DFT results

| Compound | Method | Remark | Reaction energy without zero-point or thermal corrections [eV] | Gibbs reaction energy at 200 °C, all gases at 1 bar each [eV] | Gibbs reaction energy at 300 °C, all gases at 1 bar each [eV] | Gibbs reaction energy at 400 °C, all gases at 1 bar each [eV] |
|---|---|---|---|---|---|---|
| reaction Mo(N(CH3)2)4(g) + 8 N2O(g) → Mo(s) + 8 CO(g) + 12 H2(g) + 10 N2(g) | r2SCAN+rVV10//rev-vdW-DF2 | this method missed its lab check, putting depositions too far uphill | -4.87 | -22.07 | -24.98 | -27.92 |
| the reaction NiCp(NO)(g) + AlH(CH3)2(g) → NiAl(s) + CpH(g) + HCN(g) + CO(g) + 5/2 H2(g) | rev-vdW-DF2 | this method missed its lab check, putting depositions too far uphill | -0.33 | -2.75 | -3.17 | -3.58 |
| reaction IrCp(CO)2(g) + 9/4 H2(g) → Ir(s) + 3/4 CpH(g) + 2 CO(g) + 5/4 CH4(g) | RPBE//rev-vdW-DF2 | this method missed its lab check, putting depositions too far uphill | -0.39 | -0.85 | -0.99 | -1.13 |
| reaction Co(CO)3(NO)(g) + 2 SiH4(g) → CoSi2(s) + 3 CO(g) + 4 H2(g) + NO(g) | rev-vdW-DF2 | this method missed its lab check, putting depositions too far uphill | 2.07 | -1.14 | -1.75 | -2.35 |